Compound; System; Method; Remark; Arrhenius activation energy Ea with the adsorbed state as initial state, T = 250 °C [eV]; lg(A/s⁻¹) for the forward reaction of the adsorbed reactant, T = 250 °C; log10 of the rate constant from the adsorbed state in s⁻¹ at 250 °C; log10 of the rate constant of the reverse reaction in s⁻¹ at 250 °C; log10 of the reaction probability at 250 °C
α-cristobalite SiO2(101) with 4.9 Si-H per nm²; reaction Si-H* + MoOCl4 → Si-Cl* + MoHOCl3, 1.63 nm² cell, gas at 10 Pa; transition-state theory on r²SCAN+rVV10; this method missed its lab check on sticking probabilities; 1.09; 12.2; 1.6; -0.7; -11.3